[r2SCAN+rVV10] R-3c MgCO3 (10-14)/R-3c AlF3 (10-14) stack: separation work = 1.82 J m⁻², shortest interfacial contact distance = 1.94 Å, interface dipole potential = -3.49 eV